{"compound": "3C-carborundum", "space_group": "F-43m", "system": "+1.5% biaxial strain in the (110) plane, other dimensions held", "method": "r²SCAN", "elastic strain energy [meV/atom]": 8.554, "mean in-plane stress (negative in compression) [GPa]": 8.575}
{"compound": "LiNbIrGa", "space_group": "F-43m", "method": "TASK", "theoretical energy band gap [eV]": 0.7}
{"compound": "WMoRhPt", "space_group": "Pmmm", "method": "HSE06", "mean atomic volume [A^3/atom]": 15}
{"compound": "ScAuGaAl4 intermetallic", "space_group": "P4/mmm", "method": "PET-MAD-S 1.6 (machine-learned potential)", "lowest optical phonon frequency at Γ (imaginary shown as negative) [cm⁻¹]": 89.04}